At the HSE06 on r2SCAN+rVV10 geometries level, (Zn, Ti)-codoped w-GaN with Zn on 8.33% and Ti on 8.33% of cation sites ((0001) film, equibiaxial strain 0%, one SQS realization (Ga40Zn4Ti4N48), lowest unconstrained path found for polarization switching in 48 f.u.) (remark: not checked against measurements) shows an energy barrier to polarisation reversal, ΔEb of 97.4 meV per formula unit.

At the HSE06 (relaxed in HSE06) level, interstitial H in a non-crystalline In-W-Zn mixed oxide (In:W:Zn = 3:1:2 by moles of metal) (EF at CBM, ½H2 as reference state, 155-atom structure no. 2) (remark: a learned potential made the glass; the activation energy is too high, to judge by measurements on In-Ga-Zn oxides) shows a formation plus migration energy for long-range diffusion, from the lowest-energy site, charge state +1 of 0.74 eV.

According to vdW-DF2, Au(111) with adsorbed ZrCl4 and no other surface species or termination layer (undissociated, 0.86 molecules/nm²) (remark: the same calculation in r2SCAN+rVV10 missed its lab check; the real surface's reconstruction is left out) has an adsorbate binding energy Eb (more negative = stronger binding) of -0.44 eV.

According to r2SCAN on r2SCAN+rVV10 geometries, a surface Hf atom (bonded to 5 O, and to C of the adsorbate; 0.7 Å below the adsorbate-free surface's top heavy atom) beside intact adsorbed InMe3 on clean monoclinic HfO2(001) slab (surface concentration Γ = 0.95 nm⁻²) (remark: the surface is metastable, as it has a lower form) has a net Bader charge of the hafnium atom in the ground state of 2.56 e and a Hf Bader charge (core-hole state, incl. hole charge) of 2.63 e.

At the r2SCAN+rVV10//rev-vdW-DF2 level, the reaction Si2Cl6* → 2 SiCl3* on Si-terminated C54-TiSi2(111) precovered with 5.1 I per nm² (simulation cell of 1.36 nm² in the surface plane) (remark: the same calculation in rev-vdW-DF2 missed its lab check on clean surfaces' barriers; the surface itself rearranges; the barrier may be too low, as DFT didn't follow the whole path) shows an activation barrier relative to the adsorbed reactant of 2.58 eV and a transition-state level on the energy profile, with the gas-phase reactant as zero of 2.06 eV.

At the r2SCAN with HSE06 band edges level, the point defect Ni_i in tetragonal F2Mg (remark: a lower state may be missing; a charge may not be stable; a further charge may be stable) shows a lower end of the stable charge-state range of -2 e.

At the BEEF-vdW on rev-vdW-DF2 geometries level, an ordered monolayer of the carboxylic acid C5H10O2 (R-COOH → RCOO* + H*, R = butyl, H* on a surface anion) on bare RuO2(110) (2.55 molecules per nm², 1 per cell) (remark: this kind of calculation missed its lab check; r2SCAN+rVV10's magnetism here may be an artefact; such changes were mostly too negative; without spin, though the layer may be magnetic) shows a work-function modification Δϕ due to the coating of -0.87 eV.

At the rev-vdW-DF2 level, CH2C(C)C(C)CH2* → 2 CH2CC* on Al/Ru-terminated RuAl(110) (remark: this method missed its lab check) shows an activation barrier relative to the adsorbed reactant of 1.01 eV.